According to r²SCAN, an O vacancy near the interface of La-doped HfO2/SiO2 on Si(001) (0.2 Å into the amorphous HfO2 from interface 2, the first interface of SiO2 with HfO2) (remark: one site in one model; a metastable level in HSE06; the same calculation in HSE06 missed its lab check) has a defect level (+1/0) above EV of silicon of 0.45 eV. According to HSE06, a Si dangling bond (backed by three Si, a model of the Pb1 centre) near the interface of interface model 3 of SiO2 on Si(001) (Si side of interface 1, d = 1.1 Å) (remark: one site in one model; this method failed its lab check) has a defect level (+1/0) above EV of silicon of 0.12 eV and a defect level (0/-1) above EV of silicon of 1.08 eV.